Relaxed structures from a DFT study of a C vacancy near the interface of SiO2 on 4H-SiC(1-100)

They can include metastable forms and reference structures, such as a clean host or a free molecule. Learned potentials proposed many of the starting structures, and made any amorphous part.

A periodic cell (C79H4O69Si112, charge +1, net moment 1 μB), relaxed in r2SCAN:
264
Lattice="12.3112 0 0 0 10.0772 0 -0.1149 0.7693 25.09" pbc="T T T"
Si 7.636 5.177 0.197
Si 4.531 5.272 0.174
C 7.777 7.121 0.213
C 4.611 7.186 0.161
H 3.038 10.023 0.178
Si 1.482 5.28 0.312
C 1.489 7.174 0.252
Si 10.739 5.154 0.358
C 10.743 7.075 0.381
Si 12.291 2.635 1.143
Si 6.095 2.685 1.128
Si 3.028 2.775 1.112
C 9.154 4.548 1.143
C 6.087 4.573 1.055
Si 3.059 7.751 1.138
Si 6.16 7.763 1.068
Si 9.183 2.694 1.161
C 12.289 4.529 1.172
C 3.037 4.667 1.186
Si 12.294 7.749 1.205
C 3.045 9.623 1.201
C 6.203 9.64 1.176
C 12.203 9.619 1.213
Si 9.221 7.728 1.27
Si 4.596 0.2 2.04
C 10.709 2.041 2.034
C 1.522 2.08 2.023
C 4.556 2.094 2.003
C 7.664 2.052 2.035
Si 1.496 0.191 2.058
Si 7.669 0.171 2.133
Si 10.716 0.155 2.141
Si 6.11 5.204 2.882
Si 9.18 5.186 2.929
C 3.055 7.128 2.924
C 6.153 7.105 2.861
Si 3.046 5.239 2.951
Si 12.284 5.184 2.954
C 9.208 7.09 2.987
C 12.284 7.087 2.955
Si 1.512 2.698 3.816
Si 4.571 2.702 3.801
Si 7.664 2.685 3.827
Si 10.728 2.68 3.829
C 1.511 4.584 3.842
C 4.586 4.59 3.808
C 7.644 4.573 3.801
C 10.727 4.569 3.815
Si 1.517 7.732 3.837
Si 4.601 7.738 3.794
Si 7.655 7.712 3.839
C 1.498 9.623 3.826
C 4.597 9.629 3.809
Si 10.756 7.708 3.867
C 7.68 9.602 3.863
C 10.725 9.598 3.874
Si 3.047 0.174 4.709
Si 6.118 0.178 4.72
Si 12.286 0.174 4.734
C 3.043 2.069 4.697
C 6.118 2.067 4.681
C 9.199 2.06 4.72
C 12.274 2.067 4.698
Si 9.203 0.167 4.767
Si 1.504 5.213 5.623
Si 4.586 5.215 5.591
Si 7.656 5.206 5.597
Si 10.736 5.204 5.608
C 1.51 7.108 5.614
C 4.597 7.112 5.577
C 7.665 7.099 5.602
C 10.746 7.096 5.624
Si 3.04 2.694 6.476
Si 6.124 2.692 6.464
Si 9.206 2.692 6.504
Si 12.271 2.694 6.487
C 3.05 4.584 6.497
C 6.117 4.578 6.468
C 9.202 4.58 6.487
C 12.267 4.582 6.5
Si -0.03 7.728 6.517
Si 3.057 7.73 6.493
Si 6.129 7.731 6.487
Si 9.205 7.726 6.508
C 3.045 9.619 6.482
C 6.131 9.619 6.484
C 9.21 9.615 6.519
C 12.276 9.617 6.501
C 4.587 2.066 7.326
C 1.493 2.068 7.357
C 7.661 2.067 7.357
C 10.747 2.075 7.399
Si 4.586 10.249 7.364
Si 1.505 10.251 7.384
Si 7.667 10.251 7.387
Si 10.749 10.254 7.411
Si 6.119 5.212 8.244
Si 3.051 5.212 8.29
Si 9.205 5.216 8.275
Si 12.259 5.214 8.291
C 3.059 7.107 8.274
C 6.141 7.105 8.251
C 9.207 7.108 8.278
C 12.271 7.107 8.295
Si 1.483 2.688 9.135
Si 4.59 2.695 9.087
Si 7.66 2.697 9.133
C 7.652 4.584 9.103
C 4.593 9.606 9.126
Si 10.749 2.704 9.197
C 1.487 4.578 9.154
C 4.604 4.583 9.171
C 10.725 4.595 9.216
Si 1.512 7.733 9.163
Si 4.618 7.722 9.154
Si 7.671 7.737 9.165
Si 10.728 7.738 9.197
C 1.499 9.62 9.159
C 7.675 9.622 9.153
C 10.754 9.627 9.183
C 3.049 2.038 9.917
C 6.106 2.061 9.964
C 9.193 2.07 10.027
Si 3.057 10.218 10.018
Si 6.124 10.254 10.006
C -0.018 2.09 10.114
Si -0.025 10.263 10.093
Si 9.213 10.264 10.057
Si 1.481 5.227 10.927
Si 7.643 5.226 10.854
C 1.516 7.118 10.937
C 4.661 7.105 10.937
C 7.677 7.124 10.946
Si 4.644 5.212 10.991
Si 10.716 5.25 11.03
C 10.709 7.142 11.003
Si 3.033 2.692 11.619
Si 6.064 2.669 11.72
Si 9.207 2.678 11.804
C 3.03 4.58 11.75
C 9.119 4.554 11.781
Si 3.106 7.69 11.785
Si -0.03 7.759 11.817
Si 6.17 7.794 11.844
C 3.07 9.561 11.8
C 6.134 9.667 11.77
C 9.216 9.685 11.842
Si -0.017 2.748 11.939
C 6.203 4.542 11.861
C -0.048 4.643 11.935
Si 9.171 7.809 11.889
C -0.022 9.62 11.884
C 4.513 2.081 12.593
C 7.6 2.111 12.636
C 1.61 2.041 12.656
C 10.732 2.079 12.724
Si 1.563 10.214 12.696
Si 4.587 10.268 12.662
Si 7.644 10.324 12.68
Si 10.757 10.282 12.793
O 8.693 4.939 13.151
O 3.277 6.918 13.238
O 12.247 7.104 13.318
Si 7.15 4.443 13.53
Si 2.987 5.326 13.461
O 6.378 7.493 13.473
O 8.967 7.557 13.52
Si 0.08 5.506 13.622
H 10.661 2.468 13.75
O 7.303 2.83 13.89
O 2.125 2.512 13.957
Si 3.769 2.766 14.131
H 4.62 9.811 14.066
O 1.559 5.234 14.203
O 1.71 9.707 14.225
O 7.606 9.721 14.195
O 4.008 4.394 14.325
Si 7.65 8.092 14.349
O 10.81 9.799 14.356
O 11.369 5.104 14.801
O 6.641 5.127 14.865
O 4.218 2.073 15.493
O 2.786 7.74 15.747
Si 1.749 8.994 15.672
O 7.649 7.833 15.946
Si 11.188 9.414 15.888
O 0.226 8.507 15.969
Si 11.332 4.716 16.371
Si 6.106 5.172 16.386
O 11.012 3.131 16.467
O 5.069 6.418 16.46
O 9.95 8.721 16.63
O 11.557 0.648 16.736
Si 3.982 7.535 16.836
O 2.268 10.103 16.751
Si 4.204 2.849 16.916
O 5.498 3.79 16.97
O 2.966 3.883 17.055
O 0.456 4.967 17.124
O 10.13 5.5 17.095
O 4.615 9.037 17.1
O 7.423 5.301 17.264
Si 8.497 8.386 17.252
Si 11.719 2.052 17.44
O 0.948 2.462 17.704
Si 3.576 10.164 17.72
Si 1.55 3.966 17.808
O 4.157 1.589 17.94
Si 8.796 5.577 18.009
O 7.766 9.674 17.977
O 3.245 7.113 18.226
O 8.665 7.18 18.359
O 11.051 2.101 18.905
O 8.886 4.41 19.151
O 3.173 9.611 19.194
O 1.85 4.384 19.342
Si 8.024 10.233 19.51
Si 3.33 8.034 19.557
O 9.592 9.799 19.633
O 7.926 1.818 19.815
O 4.82 7.801 20.139
Si 8.591 3.294 20.31
O 11.694 8.185 20.38
Si 11.326 2.186 20.492
O 2.092 7.63 20.494
O 7.017 9.352 20.495
Si 1.243 4.362 20.835
Si 10.676 9.407 20.757
O 0.267 3.079 20.962
O 0.399 5.742 21.046
O 11.524 0.683 21.077
O 9.982 2.896 21.052
Si 0.615 7.35 21.076
Si 6.106 8.096 21.061
O 6.938 6.706 21.24
O 7.826 4.208 21.463
O 2.462 4.168 21.924
O 9.683 9.053 21.985
Si 7.815 5.69 22.158
O 9.248 6.485 22.352
O 5.473 8.352 22.528
O 0.619 7.871 22.598
Si 9.37 7.944 23.081
O 2.918 9.002 23.152
Si 2.749 4.508 23.476
Si 4.466 8.933 23.62
Si 9.053 1.75 23.665
O 7.325 5.518 23.717
Si 1.385 8.789 23.659
O 0.693 10.28 23.706
O 4.099 5.418 23.755
O 4.977 10.49 23.776
O 1.458 5.411 23.905
O 7.987 8.263 23.921
O 7.675 0.905 23.961
H 10.673 5.545 24.029
O 10.389 0.876 24.068
O 10.65 8.151 24.071
Si 11.926 1.026 24.594
Si 6.186 1.116 24.581
O 2.861 3.258 24.556
O 5.955 2.726 24.742
O 9.06 3.031 24.68
O -0.107 2.642 24.756

A periodic cell (C79H4O69Si112), relaxed in r2SCAN:
264
Lattice="12.3112 0 0 0 10.0772 0 -0.1149 0.7693 25.09" pbc="T T T"
Si 7.635 5.17 0.2
Si 4.53 5.27 0.185
C 7.775 7.114 0.219
C 4.606 7.182 0.172
H 3.031 10.015 0.191
Si 1.473 5.27 0.318
C 1.484 7.162 0.264
Si 10.731 5.134 0.362
C 10.745 7.052 0.391
Si 12.277 2.613 1.14
Si 6.09 2.674 1.132
Si 9.171 2.667 1.122
Si 3.021 2.765 1.116
C 9.147 4.534 1.146
C 6.082 4.567 1.062
Si 3.053 7.744 1.144
Si 6.159 7.765 1.074
C 12.284 4.512 1.177
C 3.031 4.659 1.192
Si 12.287 7.741 1.215
C 3.037 9.615 1.214
C 6.188 9.633 1.209
C 12.196 9.605 1.237
Si 9.225 7.742 1.258
Si 4.591 0.192 2.05
C 7.653 2.048 2.043
C 10.697 2.027 2.036
C 1.514 2.07 2.028
C 4.546 2.088 2.013
Si 10.677 0.137 2.127
Si 1.482 0.179 2.062
Si 7.673 0.17 2.137
Si 6.106 5.197 2.883
Si 9.174 5.179 2.921
C 3.049 7.119 2.933
C 6.147 7.096 2.869
Si 3.039 5.231 2.954
Si 12.276 5.172 2.954
C 9.202 7.085 2.984
C 12.278 7.074 2.966
Si 1.504 2.687 3.814
Si 4.563 2.693 3.802
Si 7.657 2.676 3.82
Si 10.717 2.667 3.817
C 1.504 4.575 3.847
C 4.58 4.582 3.813
C 7.639 4.566 3.806
C 10.719 4.558 3.817
Si 1.509 7.725 3.839
Si 4.597 7.732 3.797
Si 7.652 7.708 3.836
C 1.492 9.614 3.836
C 4.585 9.621 3.823
Si 10.746 7.702 3.865
C 7.67 9.596 3.875
C 10.715 9.59 3.879
Si 3.038 0.166 4.713
Si 6.111 0.17 4.72
Si 12.274 0.165 4.73
C 3.034 2.062 4.703
C 6.111 2.061 4.687
C 9.192 2.051 4.723
C 12.265 2.059 4.701
Si 9.195 0.157 4.765
Si 1.497 5.206 5.622
Si 4.58 5.208 5.59
Si 7.651 5.199 5.593
Si 10.729 5.196 5.602
C 1.504 7.101 5.62
C 4.591 7.105 5.584
C 7.659 7.093 5.606
C 10.738 7.088 5.628
Si 3.032 2.688 6.475
Si 6.117 2.685 6.461
Si 9.2 2.685 6.498
Si 12.264 2.687 6.483
C 3.043 4.578 6.5
C 6.111 4.572 6.471
C 9.196 4.573 6.488
C 12.26 4.575 6.502
Si 3.051 7.724 6.494
Si 6.123 7.725 6.487
Si 9.199 7.72 6.507
Si 12.273 7.722 6.515
C 3.037 9.613 6.489
C 6.122 9.613 6.49
C 9.203 9.608 6.524
C 12.269 9.611 6.504
C 4.579 2.06 7.329
C 1.484 2.062 7.36
C 7.655 2.061 7.358
C 10.741 2.069 7.401
Si 1.497 10.245 7.382
Si 4.578 10.243 7.364
Si 7.66 10.245 7.385
Si 10.743 10.247 7.408
Si 6.112 5.207 8.241
Si 3.044 5.207 8.288
Si 9.2 5.21 8.271
Si 12.252 5.209 8.288
C 3.054 7.101 8.279
C 6.134 7.1 8.255
C 9.201 7.103 8.282
C 12.265 7.102 8.298
Si 1.476 2.683 9.133
Si 4.583 2.69 9.084
Si 7.654 2.693 9.127
C 7.647 4.58 9.101
C 4.586 9.601 9.13
Si 10.743 2.699 9.193
C 1.479 4.573 9.156
C 4.598 4.579 9.172
C 10.719 4.59 9.217
Si 1.505 7.728 9.162
Si 4.613 7.717 9.155
Si 7.665 7.733 9.165
Si 10.722 7.733 9.196
C 1.492 9.615 9.161
C 7.668 9.617 9.153
C 10.748 9.622 9.184
C 3.042 2.034 9.918
C 6.1 2.056 9.961
C 9.187 2.066 10.026
Si 3.05 10.214 10.017
Si 6.117 10.25 10.002
C -0.024 2.086 10.117
Si -0.031 10.258 10.091
Si 9.206 10.259 10.05
Si 7.639 5.223 10.848
Si 1.473 5.223 10.926
C 1.511 7.114 10.938
C 4.656 7.103 10.942
C 7.67 7.12 10.95
Si 4.638 5.209 10.986
Si 10.711 5.246 11.027
C 10.703 7.139 11.005
Si 3.027 2.689 11.617
Si 6.058 2.667 11.713
C 3.024 4.577 11.748
Si 9.203 2.676 11.799
C 9.114 4.551 11.777
Si 3.1 7.687 11.785
Si -0.035 7.755 11.816
Si 6.166 7.794 11.849
C 3.064 9.558 11.802
C 6.128 9.667 11.768
C 9.209 9.682 11.834
Si -0.023 2.744 11.941
C 6.197 4.538 11.852
C -0.055 4.64 11.939
Si 9.165 7.806 11.888
C -0.026 9.617 11.881
C 4.509 2.08 12.59
C 7.595 2.113 12.628
C 1.607 2.039 12.659
C 10.725 2.071 12.725
Si 1.558 10.212 12.697
Si 4.582 10.268 12.66
Si 7.64 10.327 12.669
Si 10.749 10.273 12.783
O 8.687 4.94 13.146
O 3.269 6.918 13.24
O 12.244 7.102 13.319
Si 7.141 4.442 13.515
Si 2.98 5.325 13.457
O 6.377 7.512 13.482
O 8.961 7.561 13.521
Si 0.073 5.504 13.626
H 10.652 2.458 13.752
O 7.298 2.83 13.883
O 2.126 2.505 13.961
Si 3.77 2.768 14.128
H 4.615 9.815 14.066
O 1.554 5.23 14.201
O 1.703 9.708 14.228
O 7.607 9.74 14.188
O 4.003 4.396 14.318
O 10.794 9.756 14.332
Si 7.654 8.113 14.353
O 6.603 5.136 14.829
O 11.37 5.11 14.815
O 4.238 2.091 15.491
Si 1.748 9.001 15.679
O 2.79 7.751 15.751
Si 11.2 9.43 15.87
O 7.67 7.883 15.952
O 0.226 8.503 15.973
Si 11.348 4.755 16.397
Si 6.115 5.195 16.365
O 11.014 3.178 16.524
O 5.076 6.439 16.451
O 11.633 0.711 16.6
O 9.965 8.792 16.664
Si 3.992 7.557 16.837
O 2.271 10.112 16.753
Si 4.228 2.877 16.911
O 5.53 3.81 16.969
O 3.005 3.931 17.034
O 0.486 5.012 17.118
O 10.16 5.561 17.118
O 4.622 9.063 17.085
O 7.463 5.357 17.175
Si 8.506 8.435 17.271
Si 11.775 2.06 17.412
O 0.999 2.507 17.651
Si 3.584 10.186 17.717
Si 1.588 4.01 17.791
O 4.16 1.615 17.932
Si 8.797 5.614 17.998
O 7.775 9.715 18
O 3.266 7.139 18.23
O 8.659 7.214 18.36
O 11.159 1.965 18.884
O 8.819 4.438 19.11
O 3.192 9.634 19.192
O 1.902 4.417 19.323
Si 8.05 10.264 19.542
Si 3.355 8.057 19.567
O 9.609 9.797 19.648
O 7.974 1.847 19.811
O 4.847 7.83 20.136
Si 8.62 3.329 20.313
O 11.732 8.225 20.386
Si 11.377 2.199 20.469
O 2.116 7.651 20.499
O 7.029 9.384 20.513
Si 1.284 4.374 20.817
Si 10.691 9.43 20.786
O 0.358 3.056 20.909
O 10.103 3.076 20.891
O 0.427 5.751 21.016
O 11.507 0.718 21.127
Si 0.635 7.362 21.077
Si 6.123 8.125 21.082
O 6.955 6.738 21.259
O 7.837 4.243 21.442
O 2.491 4.192 21.92
O 9.704 9.021 21.99
Si 7.825 5.7 22.169
O 9.264 6.473 22.367
O 5.459 8.372 22.533
O 0.636 7.85 22.607
Si 9.383 7.932 23.096
O 2.907 9.008 23.172
Si 9.023 1.757 23.489
Si 2.754 4.51 23.482
Si 4.457 8.945 23.639
O 7.311 5.523 23.719
Si 1.372 8.787 23.676
O 0.661 10.261 23.724
O 4.1 5.422 23.764
O 4.961 10.494 23.812
O 1.457 5.403 23.909
O 7.991 8.233 23.923
H 10.672 5.516 24.036
O 7.686 0.852 24.082
O 10.668 8.12 24.08
O 10.329 0.832 24.183
Si 11.868 1 24.608
Si 6.2 1.104 24.604
O 2.861 3.257 24.558
O 9.033 3.007 24.669
O -0.106 2.617 24.764
O 5.927 2.716 24.755

A periodic cell (C79H4O69Si112, charge -4), relaxed in r2SCAN:
264
Lattice="12.3112 0 0 0 10.0772 0 -0.1149 0.7693 25.09" pbc="T T T"
C 4.599 7.19 0.145
Si 9.174 0.026 0.174
Si 7.622 5.111 0.176
Si 4.533 5.28 0.176
C 7.73 6.984 0.15
C 1.498 7.18 0.232
H 3.033 10.041 0.196
Si 10.754 5.081 0.337
Si 1.475 5.294 0.316
C 10.768 6.952 0.321
C 6.062 4.561 1.04
Si 6.174 7.773 1.044
Si 9.221 7.82 1.026
Si 3.026 2.776 1.141
C 9.153 4.491 1.105
Si 3.057 7.77 1.132
Si 12.29 2.635 1.181
Si 6.099 2.677 1.153
C 0.006 4.521 1.17
C 3.036 4.674 1.174
Si 12.268 7.758 1.171
C -0.001 9.622 1.243
C 3.042 9.628 1.214
C 6.086 9.64 1.208
Si 9.185 2.623 1.256
Si 4.577 0.193 2.04
Si 7.657 0.23 2.027
C 1.536 2.081 2.042
C 4.542 2.096 2.013
Si 1.513 0.184 2.062
Si 10.727 0.211 2.05
C 7.587 2.141 2.122
C 10.785 2.128 2.13
C 6.148 7.115 2.84
Si 6.119 5.221 2.863
Si 9.181 5.236 2.871
Si 12.281 5.205 2.94
Si 3.046 5.255 2.943
C 3.054 7.14 2.914
C 12.286 7.101 2.93
C 9.21 7.152 2.862
Si 1.511 2.71 3.825
Si 4.572 2.712 3.803
Si 7.639 2.733 3.845
C 1.514 4.601 3.835
C 4.588 4.605 3.8
C 7.652 4.623 3.796
C 10.723 4.618 3.815
Si 1.509 7.755 3.814
Si 4.609 7.76 3.774
Si 7.682 7.76 3.761
Si 10.733 7.755 3.793
C 1.51 9.639 3.841
C 4.588 9.644 3.821
C 7.679 9.638 3.821
C 10.736 9.632 3.844
Si 10.752 2.728 3.851
Si 3.052 0.188 4.714
Si 6.135 0.197 4.691
Si 9.208 0.195 4.708
Si 12.269 0.195 4.714
C 3.044 2.086 4.71
C 6.104 2.092 4.71
C 9.198 2.096 4.724
C 12.286 2.093 4.73
Si 1.505 5.229 5.61
Si 4.59 5.236 5.579
Si 7.664 5.246 5.572
Si 10.733 5.248 5.588
C 1.51 7.124 5.598
C 4.599 7.13 5.565
C 7.673 7.136 5.561
C 10.742 7.134 5.586
Si 3.037 2.713 6.477
Si 6.12 2.713 6.466
Si 9.202 2.715 6.489
Si 12.278 2.716 6.49
C 3.054 4.603 6.491
C 6.125 4.602 6.46
C 9.203 4.607 6.479
C 12.266 4.606 6.494
Si 3.055 7.755 6.476
Si 6.143 7.762 6.457
Si 9.204 7.766 6.473
Si 12.277 7.759 6.487
C 3.051 9.64 6.489
C 6.131 9.645 6.473
C 9.214 9.649 6.492
C 12.28 9.642 6.496
C 4.583 2.089 7.345
C 1.494 2.083 7.375
C 7.658 2.085 7.365
C 10.745 2.099 7.404
Si 1.505 10.256 7.375
Si 4.593 10.268 7.353
Si 7.675 10.26 7.363
Si 10.747 10.275 7.386
Si 6.12 5.239 8.223
Si 9.217 5.243 8.249
C 6.147 7.126 8.233
Si 3.064 5.236 8.268
Si 12.258 5.241 8.269
C 3.065 7.124 8.262
C 9.215 7.131 8.255
C 12.27 7.126 8.277
Si 1.486 2.703 9.135
Si 4.589 2.717 9.095
Si 7.661 2.713 9.127
C 1.492 4.597 9.146
C 7.658 4.605 9.095
Si 4.628 7.744 9.123
Si 1.512 7.757 9.125
Si 7.678 7.764 9.125
C 4.602 9.628 9.127
C 7.685 9.64 9.143
Si 10.747 2.726 9.187
C 4.611 4.601 9.163
C 10.73 4.614 9.208
Si 10.735 7.763 9.162
C 1.504 9.633 9.16
C 10.759 9.651 9.176
C 3.046 2.053 9.924
C 6.106 2.077 9.97
C 9.194 2.092 10.029
Si 3.052 10.24 10.015
Si 6.147 10.272 10.004
Si 9.207 10.29 10.049
C -0.022 2.107 10.114
Si -0.008 10.282 10.091
Si 7.652 5.246 10.834
Si 1.488 5.244 10.904
C 1.524 7.134 10.922
C 4.668 7.113 10.917
C 7.688 7.143 10.93
Si 4.651 5.217 10.966
Si 10.721 5.258 11.005
C 10.718 7.151 10.982
Si 3.04 2.706 11.607
Si 6.058 2.682 11.707
C 3.036 4.595 11.746
Si 9.205 2.687 11.791
C 9.125 4.568 11.777
Si 3.121 7.705 11.762
Si -0.03 7.771 11.796
Si 6.173 7.81 11.817
C 3.086 9.569 11.802
C 6.138 9.673 11.773
C 9.231 9.693 11.84
Si -0.018 2.75 11.914
C -0.041 4.65 11.927
C 6.212 4.56 11.859
Si 9.19 7.822 11.862
C -0.02 9.625 11.892
C 1.606 2.047 12.638
C 4.511 2.089 12.603
C 7.6 2.113 12.624
Si 7.652 10.337 12.641
C 10.732 2.084 12.721
Si 1.569 10.236 12.651
Si 4.6 10.269 12.655
Si 10.764 10.283 12.778
O 8.703 4.949 13.159
O 3.28 6.931 13.23
O 12.245 7.104 13.309
Si 2.987 5.339 13.438
Si 7.156 4.449 13.502
O 6.4 7.491 13.46
O 8.998 7.562 13.509
Si 0.092 5.506 13.594
H 10.666 2.472 13.746
O 7.307 2.845 13.896
O 2.107 2.534 13.96
Si 3.75 2.779 14.11
H 4.647 9.844 14.077
O 1.566 5.258 14.209
O 1.728 9.738 14.213
O 7.631 9.727 14.182
O 3.993 4.409 14.341
Si 7.674 8.101 14.31
O 10.828 9.85 14.383
O 11.399 5.087 14.804
O 6.649 5.127 14.856
O 4.181 2.084 15.491
Si 1.77 9.012 15.635
O 2.807 7.755 15.726
O 7.671 7.808 15.916
Si 11.2 9.408 15.887
O 0.253 8.52 15.965
Si 11.342 4.673 16.356
Si 6.111 5.163 16.363
O 11.034 3.083 16.463
O 5.086 6.42 16.46
O 9.982 8.658 16.616
O 2.284 10.098 16.749
O 11.528 0.599 16.829
Si 3.994 7.539 16.813
Si 4.191 2.847 16.907
O 5.481 3.792 16.959
O 2.957 3.875 17.11
O 10.122 5.435 17.078
O 4.634 9.037 17.09
O 0.444 4.925 17.154
Si 8.52 8.333 17.224
O 7.415 5.264 17.269
Si 11.71 2.024 17.482
O 0.951 2.419 17.718
Si 3.591 10.156 17.714
O 4.17 1.582 17.934
Si 1.533 3.928 17.851
Si 8.799 5.514 18.008
O 7.79 9.615 17.958
O 3.246 7.114 18.193
O 8.686 7.125 18.336
O 11.053 2.141 18.944
O 8.897 4.33 19.127
O 3.194 9.596 19.186
O 1.81 4.327 19.387
Si 3.353 8.011 19.544
Si 8.036 10.169 19.502
O 9.617 9.786 19.606
O 7.894 1.756 19.76
O 4.849 7.766 20.082
Si 8.547 3.224 20.308
O 11.739 8.175 20.323
O 2.114 7.585 20.457
O 7.03 9.279 20.463
Si 11.277 2.158 20.555
Si 10.683 9.358 20.754
Si 1.209 4.343 20.895
O 0.195 3.088 21.019
O 9.897 2.794 21.09
O 0.397 5.746 21.05
Si 0.637 7.355 21.078
Si 6.106 8.04 21.075
O 11.527 10.717 21.062
O 6.895 6.63 21.233
O 7.726 4.145 21.378
O 2.441 4.141 21.948
O 9.671 8.898 21.897
Si 7.782 5.6 22.155
O 9.234 6.356 22.25
O 5.42 8.323 22.488
O 0.661 7.92 22.561
Si 9.371 7.81 23.035
O 2.93 9.027 23.123
Si 2.743 4.508 23.513
Si 4.472 8.952 23.632
O 4.094 5.417 23.74
O 7.323 5.365 23.689
Si 1.402 8.825 23.672
O 0.715 10.307 23.687
O 5.022 10.489 23.724
O 7.955 8.069 23.804
O 1.454 5.425 23.891
H 10.698 5.369 24.033
O 10.679 7.96 23.963
O 7.708 10.743 24.122
O 10.418 10.716 24.158
Si 11.914 0.984 24.645
Si 6.232 1.059 24.627
O 2.852 3.256 24.568
O 12.177 2.62 24.792
O 5.991 2.685 24.77
O 9.079 2.558 24.98
